Calculated properties

## formation of AlH2* and N(CH3)3* from AlH2(N(CH3)3)* on the Al3Ta(110) surface terminated by Al atoms
RPBE//rev-vdW-DF2 results
activation energy from the adsorbed reactant: 0.57 eV

## BBB* → B2* + B* on the Al-terminated θ-CuAl2(001) surface
optB88-vdW//rev-vdW-DF2 results
remark: the same calculation in rev-vdW-DF2 missed its lab check; the saddle has no imaginary mode on a rigid slab
activation energy from the adsorbed reactant: 0.69 eV

## CHC(C)O* → CCO* + CH* on Ir(211)
optB88-vdW//rev-vdW-DF2 results
remark: the same calculation in rev-vdW-DF2 missed its lab check
activation energy from the adsorbed reactant: 0.90 eV

## reaction Ru(EtCp)2* → Ru(EtCp)* + (EtCp)* on Ru(10-15)
rev-vdW-DF2 results
remark: this method missed its lab check
activation energy from the adsorbed reactant: 0.05 eV
E_TS − E(gas-phase reactant): -3.02 eV

## loss of one H atom from adsorbed CH2CH2I to the Mo(110) surface, leaving CH2CHI* and H*
RPBE//rev-vdW-DF2 results
remark: the path may rise further; only an estimate, as no saddle converged; a reactant or product has no intact minimum
activation energy from the adsorbed reactant: 0.19 eV

## reaction Al(N(CH3)2)2(EtCp)* → Al(N(CH3)2)2* + (EtCp)* on Al-terminated RuAl(100)
r2SCAN+rVV10//rev-vdW-DF2 results
remark: the same calculation in rev-vdW-DF2 missed its lab check
activation energy from the adsorbed reactant: 0.63 eV
E_TS − E(gas-phase reactant): -2.65 eV

## the reaction CHCCHCCH* → CHCCHCC* + H* on Al/Ir-terminated IrAl(110)
optB88-vdW//rev-vdW-DF2 results
remark: the same calculation in rev-vdW-DF2 missed its lab check; a much lower path may exist
activation energy from the adsorbed reactant: 1.23 eV

## CH3O* dissociation to HCHO* and H* on NiSi(010) with mixed Ni/Si termination (indexed with b < a < c)
r2SCAN+rVV10//rev-vdW-DF2 results
remark: the same calculation in rev-vdW-DF2 missed its lab check
activation energy from the adsorbed reactant: 1.18 eV

## dissociation step *CNH2 → *NH2 + *C on the (111) facet of Cu
RPBE//rev-vdW-DF2 results
activation energy from the adsorbed reactant: 2.55 eV

## the reaction Hf(NH)Cl3* → HfNCl3* + H* on Hf/N-terminated HfN(100)
rev-vdW-DF2 results
remark: this method missed its lab check; the program warned about an electronic state
activation energy from the adsorbed reactant: 1.81 eV

## the reaction AlF2I* → AlFI* + F* on Al-terminated Al3Ti(110)
rev-vdW-DF2 results
remark: this method missed its lab check
activation energy from the adsorbed reactant: 0.63 eV
E_TS − E(gas-phase reactant): -1.65 eV

## BHN(C(CH3)(NCH3))(CH3)* → BN(C(CH3)(NCH3))(CH3)* + H* on the Ni(111) surface
rev-vdW-DF2 results
remark: this method missed its lab check
activation energy from the adsorbed reactant: 0.08 eV

## the reaction SiH2N(CH3)2* → N(CH3)2* + SiH2* on Si-terminated NbSi2(10-12)
optB88-vdW//rev-vdW-DF2 results
remark: the same calculation in rev-vdW-DF2 missed its lab check; the barrier may be too low, as DFT didn't follow the whole path
activation energy from the adsorbed reactant: 0.50 eV

## the reaction CHNH* → CNH* + H* on Si-terminated tetragonal WSi2(112)
optB88-vdW//rev-vdW-DF2 results
remark: the same calculation in rev-vdW-DF2 missed its lab check; the surface itself rearranges; the barrier may be too low, as DFT didn't follow the whole path
activation energy from the adsorbed reactant: 1.11 eV

## elementary step Al(CH3CH(CH2)CH3)3Cl* → Al(CH3CH(CH2)CH3)2Cl* + CH3CH(CH2)CH3* over the Al–Co-terminated (110) surface of CoAl
optB88-vdW//rev-vdW-DF2 results
remark: the same calculation in rev-vdW-DF2 missed its lab check; an earlier saddle may be higher
activation energy from the adsorbed reactant: 0.59 eV

## surface reaction SiCl3N(CH3)2* → SiCl2N(CH3)2* + Cl* on the Si-terminated PtSi(011) surface (axes b < a < c)
optB88-vdW//rev-vdW-DF2 results
remark: the same calculation in rev-vdW-DF2 missed its lab check
activation energy from the adsorbed reactant: 0.64 eV
E_TS − E(gas-phase reactant): -0.36 eV

## the reaction SiH3OH* → SiH3* + OH* on Si-terminated Mo3Si(110)
r2SCAN+rVV10//rev-vdW-DF2 results
remark: the same calculation in rev-vdW-DF2 missed its lab check
activation energy from the adsorbed reactant: 0.33 eV
E_TS − E(gas-phase reactant): -1.39 eV

## loss of one H atom from adsorbed CH3CCHC to the Rh(111) surface, leaving CH2CCHC* and H*
r2SCAN+rVV10//rev-vdW-DF2 results
remark: the same calculation in rev-vdW-DF2 missed its lab check; the slab's lower magnetic state isn't used
activation energy from the adsorbed reactant: 0.40 eV

## CH2CHC_ads → CHCHC_ads + H_ads on silicon-terminated TiSi2(111) with the C54 structure
optB88-vdW//rev-vdW-DF2 results
remark: the same calculation in rev-vdW-DF2 missed its lab check
activation energy from the adsorbed reactant: 0.93 eV

## reaction SiHBr* → SiH* + Br* on Si-terminated ZrSi2(021) (axes c < a < b)
rev-vdW-DF2 results
remark: this method missed its lab check
activation energy from the adsorbed reactant: 0.21 eV

## the reaction Ta(NH2)Cl* → TaCl* + NH2* on N-terminated ε-TaN(10-11)
rev-vdW-DF2 results
remark: this method missed its lab check
activation energy from the adsorbed reactant: 0.69 eV

## reaction Al(C2H5)(acac)* → Al(acac)* + C2H5* on Al/Sc-terminated Al3Sc(111), acac: acetylacetonate
r2SCAN+rVV10//rev-vdW-DF2 results
remark: the same calculation in rev-vdW-DF2 missed its lab check
activation energy from the adsorbed reactant: 0.99 eV

## AlH2I(a) → AlHI(a) + H(a) on RhAl(110)-Al/Rh
optB88-vdW//rev-vdW-DF2 results
remark: the same calculation in rev-vdW-DF2 missed its lab check; a bond is so stretched that an adsorbate may be little more than its pieces
activation energy from the adsorbed reactant: 0.02 eV

## cyclo[CH(SiCl2)CHCHCHCH](ads) → C5H5(ads) + SiCl2(ads) over Si-terminated NiSi2 (111)
rev-vdW-DF2 results
remark: this method missed its lab check; a much lower path may exist
activation energy from the adsorbed reactant: 1.48 eV